Simulation summary

## NbW₃S₄Se₄ (Imm2), uniaxial strain ε = +1% along [001]
r2SCAN+D3(BJ) results
mean atomic volume: 19.7 Å³ per atom

## HfNbF₆ (P4/mmm), ordering with P4/mmm symmetry, 67% of pairs unlike
MACE-MPA-0 (machine-learned potential) results
mean atomic volume: 18.8 Å³ per atom